{"compound": "amorphous InGaZnO4 of low density (5.53 g/cm³)", "system": "O atom (neighbours Ga at 1.81 Å (which has 4 O), Zn at 1.92 Å (4 O), In at 2.17 Å (4 O); 3.32 Å from the defect) at an O vacancy (charge 0; the missing O was bonded to 2 In and 1 Ga; nearest metals In at 1.5 Å, Ga at 1.7 Å, In at 2.5 Å, Zn at 3.2 Å and In at 3.5 Å)", "method": "HSE06 on r²SCAN geometries", "remark": "such values missed their lab check; a learned potential made the glass", "quadrupole coupling C_Q of ¹⁷O [MHz]": 4.39, "field-gradient asymmetry η": 0.82}